Calculated properties

Calculations on the gas-phase dissociative electron attachment e⁻ + LaMeCl2 → LaCl2⁻ + CH3 with ωB97M-V//ωB97X-D3(BJ) (remark: not checked against measurements) yield a reaction threshold energy from thermochemistry at 0 K of 1.59 eV. With PBE0-D3(BJ)//ωB97X-D3(BJ), we obtain for the electron-induced cleavage of a free Ta(SH)3 molecule into neutral Ta(SH)2, the SH⁺ fragment ion and 2 outgoing electrons (remark: not checked against measurements; a ground state's spin is unsure; the neutral has a lower form) a reaction threshold energy from thermochemistry at 0 K of 14.24 eV. With PBE0-D3(BJ)//ωB97X-D3(BJ), we obtain for the gas-phase reaction e + SiF2(SH) → SiF(SH) + F⁺ + 2e (remark: not checked against measurements) a reaction threshold energy from thermochemistry at 0 K of 22.06 eV. Calculations on the TaF5⁺ + NH3 + 2e⁻ channel in electron ionization of gas-phase TaF5(NH3) with ωB97M-V//ωB97X-D3(BJ) (remark: not checked against measurements) yield a reaction threshold energy from thermochemistry at 0 K of 14.69 eV. Calculations on the gas-phase dissociative electron attachment e⁻ + CuCp(OH) → CuCp + OH⁻ with PBE0-D3(BJ)//ωB97X-D3(BJ) (remark: not checked against measurements; the double hybrid and the other functionals disagree) yield a reaction threshold energy from thermochemistry at 0 K of 1.39 eV. With PBE0-D3(BJ)//ωB97X-D3(BJ), we obtain for the gas-phase ion-pair formation e⁻ + AgCl(PMe3) → Ag(PMe3)⁺ + Cl⁻ + e⁻ (remark: not checked against measurements) a reaction threshold energy from thermochemistry at 0 K of 6.09 eV. With ωB97M-V//ωB97X-D3(BJ), we obtain for the gas-phase reaction e + MoF3Cl3 → MoF3Cl2 + Cl⁺ + 2e (remark: not checked against measurements) a reaction threshold energy from thermochemistry at 0 K of 14.31 eV. With PBE0-D3(BJ)//ωB97X-D3(BJ), we obtain for the gas-phase ion-pair formation e⁻ + TaCpCl4 → TaCl4⁺ + Cp⁻ + e⁻ (remark: not checked against measurements) a reaction threshold energy from thermochemistry at 0 K of 8.30 eV. Calculations on the gas-phase dissociative electron attachment e⁻ + HCOOMe → O2CH + CH3⁻ (parent molecule: methyl formate) with B2GP-PLYP-D3(BJ)//ωB97X-D3(BJ) (remark: not checked against measurements) yield a reaction threshold energy from thermochemistry at 0 K of 3.93 eV. With PBE0-D3(BJ)//ωB97X-D3(BJ), we obtain for O atom elimination from SOBr2 upon gas-phase electron capture to leave the SBr2⁻ anion (remark: not checked against measurements) a reaction threshold energy from thermochemistry at 0 K of 1.94 eV. Calculations on the gas-phase dissociative ionization e⁻ + NHSiMe3 → (CH3)3SiN + H⁺ + 2 e⁻ (parent molecule: trimethylsilylaminyl radical) with r²SCAN-D4//ωB97X-D3(BJ) (remark: not checked against measurements) yield a reaction threshold energy from thermochemistry at 0 K of 17.67 eV. Calculations on the gas-phase ion-pair formation e⁻ + SiH3(CH2Ph) → SiH3⁻ + CH2Ph⁺ + e⁻ with ωB97M-V//ωB97X-D3(BJ) (remark: not checked against measurements) yield a reaction threshold energy from thermochemistry at 0 K of 8.97 eV. With r²SCAN-D4//ωB97X-D3(BJ), we obtain for the gas-phase dissociative ionization e⁻ + SnCl(OH) → SnCl + OH⁺ + 2 e⁻ (remark: not checked against measurements) a reaction threshold energy from thermochemistry at 0 K of 16.95 eV. Calculations on the gas-phase electron-impact dissociative ionization e + MoOS2 → MoS2⁺ + O + 2e with r²SCAN-D4//ωB97X-D3(BJ) (remark: not checked against measurements) yield a reaction threshold energy from thermochemistry at 0 K of 14.15 eV. Calculations on the gas-phase dissociative ionization e⁻ + BMe → B + CH3⁺ + 2 e⁻ with ωB97M-V//ωB97X-D3(BJ) (remark: not checked against measurements) yield a reaction threshold energy from thermochemistry at 0 K of 13.79 eV. Calculations on the gas-phase ion-pair formation e⁻ + GeMe3(NEtMe) → GeMe3⁻ + NEtMe⁺ (rearranged) + e⁻ with B2GP-PLYP-D3(BJ)//ωB97X-D3(BJ) (remark: not checked against measurements) yield a reaction threshold energy from thermochemistry at 0 K of 7.26 eV.